Q: What does ωB97M-V//ωB97X-D3(BJ) give for the gas-phase ion-pair dissociation e⁻ + C6HF5 → C6F5⁺ + H⁻ + e⁻ (parent molecule: pentafluorobenzene) (remark: not checked against measurements; a ground state's spin is unsure; spin-contaminated)?
A: The thermochemical threshold at 0 K is 13.97 eV.

Q: What does PBEsol on HSE06 geometries give for the Zn-Zn pair (ZnGa–ZnGa) in indium gallium zinc oxide (InGaZnO4) (P2/m) (Ga and Zn ordered in rows, charge +1, spin 3/2, about Cs symmetry, nucleus: O with 3 Zn at 2.00 to 2.01 Å, with the most spin) (remark: a mean over unlike nuclei or directions)?
A: The ¹⁷O Fermi contact term is -6.01 MHz, the anisotropic part b of the ¹⁷O hyperfine interaction (A∥ = a_iso + 2b) is -11.5 MHz, the e²qQ/h for ¹⁷O is -1.32 MHz and the net unpaired spin inside the atomic Voronoi polyhedron is 0.457 electrons.

Task: estimate the r2SCAN+rVV10 result for the reaction Ru(tmm)(CO)3 → Ru(tmm)(CO)2* + CO* (Ru(tmm)(CO)3 = tricarbonyl(trimethylenemethane)ruthenium) at a full inhibitor layer of iodoethane (bound by EtI → C2H4* + I* + ½ H2; 2.5 per nm²), less one molecule per cell, on clean Ru(0001) (1.57 nm² supercell) (remark: not checked against measurements; the inhibitors move aside, over an unknown barrier).
Answer: ΔE_rxn (separated reactants → adsorbed products) -3.23 eV

Task: estimate the HSE06 (partly with r2SCAN force constants) + T-matrix and Boltzmann transport result for a F interstitial defect (F_i) in 4H-carborundum (P63mc) (4H polytype, -1 charge state, defect concentration 1×10²⁰ cm⁻³, free-carrier scattering neglected) (remark: the same calculation in r2SCAN missed its lab check on dopants that give free carriers; the defect's scattering is probably a little low; from a small supercell, whose images affect the defect strongly).
Answer: 300 K lattice thermal conductivity k⊥c 335 W m-1 K-1 and κL ∥ c at room temperature 287 W m-1 K-1

Q: What does r2SCAN+rVV10 give for the band of the bend of OH bonded to Si (one mode per cell) at the reacting site before the step Hf-O-H* + SiCl4 → Hf-O-SiCl3* + HCl (earlier: HfCl4 binds at O-H and loses Cl as HCl, then H2O replaces the grafted group's Cl with OH, releasing HCl (three times)) on hydroxylated (101) face of α-cristobalite SiO2 with 4.9 OH nm⁻² present as single silanols (cell area 1.6 nm²) (remark: not checked against measurements)?
A: The infrared intensity I⊥ (per cell, field perpendicular to the surface plane) is 34 km/mol.

Task: estimate the r²SCAN result for a Ga atom (bonded to 4 O at 1.82 to 1.88 Å) (the higher in coupling of 2 such) in amorphous indium gallium zinc oxide with an atomic ratio of In:Ga:Zn = 3:1:2 (pristine, quenched model 2) (remark: such values missed their lab check; a learned potential made the glass).
Answer: ⁷¹Ga quadrupole coupling constant (C_Q) 12.7 MHz and electric field gradient asymmetry parameter 0.67

Q: What does a mean-field microkinetic model on r2SCAN+rVV10//rev-vdW-DF2 (worse than guessing on published processes) give for ABC-type thermal ALD of Mo on Mo(110) (A = Mo(CH2CHCH2)4, B = O3, C = H2) (doses: 10 Pa for 2 s then 100 Pa for 10 s then 100 Pa for 10 s, with 5 s purges) (remark: this model missed its lab check; the precursor already loosens a ligand as it lands; the model has no sink for the precursor's carbon, so any that stays limits growth; saturation is unsure, as dense layers rebuild the surface)?
A: The minimum ALD-window substrate temperature (50–400 °C scanned) is 300 °C.

Task: estimate the HSE06 result for an O atom (bonded to 2 Si at 1.59 to 1.63 Å with an angle of 147°; 3.0 Å into the amorphous SiO2 from the SiO2/HfO2 interface nearest the channel's lower face) in a stack of HfO2/SiO2 on Si(001) (model 2) (remark: one small model of the interface).
Answer: IAO atomic charge of oxygen in the electronic ground state -0.91 e

Q: What does harmonic transition-state theory on rev-vdW-DF2 give for Al(N(CH3)2)3* + RhF6* → Al(N(CH3)2)3F* + RhF5* on the Al/Rh-terminated RhAl(110) surface (remark: this method missed its lab check on barriers; the path may rise further; only an estimate, as no saddle converged; further bonds break past the saddle)?
A: The base-10 logarithm of the per-site reverse rate constant in s⁻¹ at 300 °C and unit coverages is -18.6.

Task: estimate the r2SCAN ΔSCF on r2SCAN+rVV10 geometries result for a C atom (bonded to 2 H, O and C; C-O 1.44 Å, C-C 1.51 Å; one of 3 alike) of intact adsorbed Si(OEt)4 on bare Si(100), with buckled dimers (p(2×2)) (coverage 0.85 per nm²) (remark: not checked against measurements; at best metastable, as a reacted form is lower).
Answer: core-level C 1s binding-energy shift (relative to C bonded to 2 H, O and C in gaseous Si(OEt)4) 0.15 eV, initial-state part of the C 1s shift (relative to C bonded to 2 H, O and C in gaseous Si(OEt)4) 1.51 eV and final-state (screening) part of the C 1s shift (relative to C bonded to 2 H, O and C in gaseous Si(OEt)4) -1.36 eV

Task: estimate the ωB97M-V/C-PCM//B3LYP-D4 result for Si–Sn bond cleavage in Si(OH)3-SnH3 (a cluster model of SiGeSn) by F⁻ in aqueous solution (plus 3 explicit H2O, etchant conc. 1 M, proceeding associatively) (remark: this method missed its lab check; the change with temperature is unreliable).
Answer: log10 of the per-bond transition state theory rate in s⁻¹ at 80 °C in 1 M etchant 6.7

Q: What does LAK + Boltzmann transport with a constant mean free path give for CaSn3 (Pm-3m) (r2SCAN-relaxed structure) (remark: the same calculation in r2SCAN missed its lab check; the lattice has imaginary phonons at 295 K in one or more functionals)?
A: The apparent carrier conc. n_Hall at 295 K (from magnitude of avg. RH) is 2.17 ×10²² cm⁻³ and the μ_Hall/ℓ (T = 295 K, MFP ℓ in nm) is 1.58 cm² V⁻¹ s⁻¹.